{"formula": "Hf₂CuGe₄(110) surface", "sg": "Cmcm", "case": "outermost layer Hf, subsurface Ge, Ge and Cu", "xc": "r²SCAN", "surface formation energy [J/m²]": 1.74}
{"formula": "Ag₃SeF₂(001) surface", "sg": "Immm", "case": "outermost layer half a plane of AgSe, subsurface AgF", "xc": "r²SCAN", "surface formation energy [J/m²]": 0.52}